DFT-r2SCAN predicts that Ti3Ta2Nb7 in Immm has a reflectance dip wavelength of 510 nm and a reflectance R(λ$_{dip}$) of 48 %.